1. anatase TiO2 with 2 Er for Ti and 1 O vacancy in 8 formula units, lowest arrangement found, stress-free, space group P1, the ideal anatase cell's axes a ≤ b: PBEsol on r²SCAN+rVV10 geometries (remark: not checked against measurements; the anatase cell is probably only metastable; the anatase cell is partly reconstructed) mean O Born charge Z* parallel to a -2.60 e, average Z*bb(O) -2.47 e, ⟨Z*cc⟩ of O -2.61 e
2. gas-phase dissociation Ru(allyl)Br(CO) → Ru(allyl)Br + CO: PBE0-D3(BJ)//ωB97X-D3(BJ) (remark: not checked against measurements) bond dissociation energy at 0 K 2.11 eV
3. NH2/NH-terminated β-Si3N4(0001) (6.0 NH2 nm⁻², 6.0 NH nm⁻²), band of the antisymmetric N-H stretch of hydrogen-bonded NH2 bonded to Si (one mode per cell) at the reacting site after the step N-H* + MoF6 → N-MoF5* + HF, slab model with a cell area of 1.5 nm²: r²SCAN+rVV10 (remark: such values missed their lab check in r2SCAN+rVV10; the product may have lower forms) harmonic frequency 3576 cm^-1, harmonic band position after H → D exchange 2635 cm^-1
4. CaF2 (Fm-3m), nickel interstitial: r²SCAN (remark: a lower state may be missing) number of unpaired electrons per defect of charge +3 3, number of unpaired electrons per defect of charge +2 2, number of unpaired electrons per defect of charge +1 1, number of unpaired electrons per defect of charge 0 0.0, number of unpaired electrons per defect of charge -2 0.0, μ_Ni in the PAW sphere at defect charge state q = +3 2.03 Bohr magnetons
5. rhombohedral Sb2Te3, molybdenum-for-antimony substitution, growth conditions chosen to minimise the dopant's formation energy, chemical potentials of -0.48 eV (Mo) and 0 eV (Sb) referenced to the elements: r²SCAN+rVV10 with HSE06 band edges (remark: an unsure finite-size correction; the defect may not keep this charge in a larger cell; not checked against measurements) E_f(q = +2, EF = E_VBM) 1.47 eV, E_f(q = +1, EF = E_VBM) 1.17 eV
6. amorphous SrTiO3 network, reaction Sr-O + H2O → Sr-OH + H-O of one molecule with one Sr-O bond, at one 2.41 Å bond picked for a low product, with the attacked Sr bonded to 7 O, and the leaving O to 1 Ti and 3 Sr at angles of 98°, 112° and 116° to the bond, at the transition state: r²SCAN+rVV10 (remark: a learned potential made the glass; other bonds change too; the attacked bond doesn't fully break) QTAIM charge of the attacked Sr center 1.63 e, Bader effective charge of the departing O atom -1.33 e, q_Bader(O of the molecule) -1.39 e, Bader charge on the transferred H atom 0.60 e
7. amorphous mixed oxide of indium, gallium and zinc in the atomic proportions 4:2:3, O atom (bonded to 2 In, 1 Ga and 1 Zn; to 2 In and 1 Zn without the defect; 2.78 Å from the defect) at an O vacancy (charge 0; the missing O was bonded to 2 In and 1 Ga; nearest metals Ga at 1.4 Å, In at 1.8 Å, In at 2.3 Å, Zn at 2.7 Å and Zn at 3.4 Å): LAK on r²SCAN geometries (remark: such values missed their lab check; a learned potential made the glass) ¹⁷O quadrupolar coupling constant C_Q -2.57 MHz
8. gas-phase reaction Hf(nPr)(OMe)3 → Hf(OMe)3 + nPr: CCSD(T)//PBE0-D3(BJ) (remark: not checked against measurements) bond dissociation enthalpy at 298 K 300.9 kJ/mol
9. dried amorphous SiO2 substrate with exposed, strained silicon sites and 1.4 × 10¹⁴ free OH groups per cm², O atom (in C4H10O3P; bonded to P, and to Si of the surface) of reacted BuPO3H2 (split into C4H10O3P (on Si) and H (on O)), 0.69 nm⁻² coverage: HSE06 ΔSCF on r²SCAN+rVV10 geometries (remark: not checked against measurements; one small patch, and a learned potential made the glass; the surface is metastable, as it has a lower form; other products may be lower) core-level O 1s binding-energy shift (relative to O bonded to P in gaseous BuPO3H2) 2.16 eV
10. gas-phase dissociative ionization e⁻ + Te(OMe) → Te⁺ + OCH3 + 2 e⁻: ωB97M-V//ωB97X-D3(BJ) (remark: not checked against measurements) 0 K thermochemical threshold energy 11.06 eV
11. the reactant complex of the gas-phase abstraction Al(CH3CH(CH3)O)(CH3)2 + OH → Al(CH3C(CH3)O)(CH3)2 + H2O, doublet: ωB97X-D3(BJ) C-H internuclear distance for the bond broken in going from reactants to products 1.11 angstrom, C-H MBO (bond broken on reaction) 0.93, r_O–H (bond formed during the reaction) 3.27 angstrom, Mayer bond index of the O-H bond that the reaction creates 0.00
12. bare NiAl(110), intact adsorbed AlH3(NMe3), coverage 1.08 per nm²: r²SCAN on r²SCAN+rVV10 geometries WF after adsorption 3.01 eV
13. zinc-blende AsIn, fluorine interstitial, charge state -1, free-carrier scattering neglected, defect concentration 1 × 10²⁰ cm⁻³: r²SCAN + T-matrix and Boltzmann transport (remark: this method missed its lab check on dopants that give free carriers; the defect's scattering is probably a little low; the host's gap nearly or wholly closes in this functional) lattice thermal conductivity at room temperature with defect scattering from force-constant changes only (defect mass neglected) 16.9 W/m·K
14. Mg/Ti co-substituted wurtzite AlN with cation-site fractions of 16.7% Mg and 16.7% Ti, (0001)-oriented film at +1% biaxial strain, single Al32Mg8Ti8N48 special quasirandom structure: r²SCAN+rVV10 mean Bader net atomic charge on aluminum 2.50 e, mean Bader net atomic charge on magnesium 1.70 e, mean Bader net atomic charge on titanium 2.04 e, mean Bader net atomic charge on nitrogen -2.29 e
15. wurtzite AlN(0001) thin-film capacitor with its top and bottom Al(111) electrodes shorted together, 8 cation planes thick, fcc Al strained to fit the film, abrupt single-domain model, polarized from bottom to top, with one N moved from the film's outermost layer into the electrode at the top interface, one per 58 Å², neutral cell, planes counted from the interface that the polarization points away from: r²SCAN+rVV10 (remark: not checked against measurements; an electrode reconstructed) cation–anion polar displacement along the film normal in cation plane 1 0.58 angstrom, cation–anion polar displacement along the film normal in cation plane 2 0.59 angstrom, cation–anion polar displacement along the film normal in cation plane 3 0.59 angstrom, cation–anion polar displacement along the film normal in cation plane 4 0.59 angstrom, cation–anion polar displacement along the film normal in cation plane 5 0.59 angstrom, cation–anion polar displacement along the film normal in cation plane 6 0.59 angstrom
16. gas-phase dissociative ionization e⁻ + MoOCl(OiPr) → MoCl(OiPr)⁺ + O + 2 e⁻: ωB97M-V//ωB97X-D3(BJ) (remark: not checked against measurements) 0 K thermochemical threshold energy 13.88 eV